Calculated properties

1. tetragonal Fe3Co3Ni (space group I4mm), (110) slab, t_film = 3.5 Å: PBEsol N(E) within ~0.2 eV of E_F 1.146 states/eV per atom, near-E_F spin polarization -65.42 %, maximum spin magnetic moment on a single atom 2.861 μB
2. Mg2La3In4 (space group C2/m): v2-sregTM N(E) within ~0.2 eV of E_F 0.622 states/eV per atom
3. orthorhombic Ni3AsS (space group Pmc21): PBEsol N(E) within ~0.2 eV of E_F 0.701 states/eV per atom, Voigt–Reuss–Hill shear modulus 23.59 GPa, VRH-averaged elastic modulus E 67.08 GPa, Poisson's ratio (Voigt–Reuss–Hill average) 0.422, longitudinal wave velocity of the polycrystalline aggregate 5.004 km s⁻¹, transverse wave speed c_T in a polycrystalline solid 1.839 km s⁻¹
4. orthorhombic W2B3 (space group Imm2), (010) slab, t_film = 12.3 Å: r²SCAN+SOC N(E) within ~0.2 eV of E_F 0.348 states/eV per atom
5. monoclinic Mg2Pd3As2 (space group C2/m): HSE06 N(E) within ~0.2 eV of E_F 0.301 states/eV per atom
6. V2Rh3 (space group Immm): PBEsol N(E) within ~0.2 eV of E_F 1.053 states/eV per atom, Voigt–Reuss–Hill shear modulus 99.62 GPa, VRH-averaged elastic modulus E 264.9 GPa, Poisson's ratio (Voigt–Reuss–Hill average) 0.330, longitudinal wave velocity of the polycrystalline aggregate 6.187 km s⁻¹, transverse wave speed c_T in a polycrystalline solid 3.119 km s⁻¹
7. TiSn4Se10 (space group C2/m), sheet, 1 layer: rVV10 N(E) within ~0.2 eV of E_F 0.197 states/eV per atom
8. tetragonal MgVGe (space group P4/nmm), (100) slab, t_film = 9.5 Å: PBEsol N(E) within ~0.2 eV of E_F 0.718 states/eV per atom
9. tetragonal Fe4Pt5Ni (space group P4/mmm), (101) slab, t_film = 10.6 Å: HISS N(E) within ~0.2 eV of E_F 0.294 states/eV per atom, near-E_F spin polarization -20.94 %
10. AgIn8 (space group I4/mmm), (101) surface, 8.2 Å film: HSE06 (remark: doubtful) N(E) within ~0.2 eV of E_F 0.264 states/eV per atom
11. orthorhombic Sr4Ag (space group Fdd2), (010) slab, t_film = 11.3 Å: HSE06 N(E) within ~0.2 eV of E_F 0.758 states/eV per atom
12. orthorhombic NbRuP (space group Pnma), (001) slab, t_film = 7.1 Å: r²SCAN+D3(BJ)-ATM N(E) within ~0.2 eV of E_F 0.748 states/eV per atom